According to RPBE, the coincidence interface of Si-terminated CoSi2(111) with β-Si3N4(0001) (matched at 4:1 surface cells, rotated by 0°, Si3N4 strained by -1.2% and -1.2%) (remark: not checked against measurements; an idealized interface) has a work of cleavage in CoSi₂, interfacial layer retained at the interface of 2.46 J/m2. According to r2SCAN, the coincidence interface of Si-terminated CoSi2(111) with Ru(0001) (matched at 7:13 surface cells, rotated by 5.2°, Ru strained by 2% and 2%) (remark: not checked against measurements; an idealized interface) has a work of cleavage in CoSi₂, interfacial layer retained at the interface of 3.13 J/m2. At the r2SCAN level, the coincidence interface of Si-terminated CoSi2(111) with two sheets of graphene (matched at 3:7 surface cells, rotated by 10.9°, graphene strained by 0.1% and 0.1%) (remark: not checked against measurements; an idealized interface) shows a work of cleavage in CoSi₂, interfacial layer retained at the interface of 3.23 J/m2.